First-principles data

Compound & Space group & Functional & Remark & Highest zone-center phonon [cm-1] \\
\hline
BaCa2Zn2Ga2 & R-3m & GGA-PBEsol & without LO-TO splitting & 195 \\
CoNiAl6 & R3m & MACE-MPA-0 (machine-learned potential) & without LO-TO splitting & 336 \\
CoPbO6At & P312 & GGA-PBEsol & without LO-TO splitting & 572 \\
Sc3Rh2PdGa3 & P-62m & PET-OMat-S (machine-learned potential) & without LO-TO splitting & 231 \\
MgLaPdAg & R3m & PET-OMAD-S (machine-learned potential) & without LO-TO splitting & 254 \\
BaFeP & P4/nmm & GGA-PBEsol & without LO-TO splitting & 411 \\
Zr3VIn2C2 & P3m1 & GGA-PBEsol & without LO-TO splitting & 608 \\
Nb2CoNi3 & P63/mmc & r²SCAN & doubtful; without LO-TO splitting & 369 \\
Au2Ag12In5 & C2/m & PET-OMat-S (machine-learned potential) & without LO-TO splitting & 157 \\
Mg2LaZn2Sn2 & R-3m & GGA-PBEsol & without LO-TO splitting & 245 \\
Zn2OSe & I-42d & SevenNet-l3i5 (machine-learned potential) & without LO-TO splitting & 401 \\
FeCoTe4 & P2/m & rVV10 & without LO-TO splitting & 222 \\